We ran PBEsol on the neutral F vacancy (V_F) (6-fold site) in rubidium copper trifluoride (RbCuF3) in P4/mbm (30-atom supercell, referenced to the pure elements) (remark: doubtful: it relaxed to a cell whose proportions differ from the given one's by over 8%) and found that its defect formation enthalpy ΔHf is 2.88 eV.
When neutral antisite Mg on the Au sublattice (Mg_Au) (site 3 of 3) in Ba2MgAu4Ge3 in P-4m2 (30-atom supercell, referenced to the pure elements) is calculated with r2SCAN, the defect formation enthalpy ΔHf is 1.37 eV.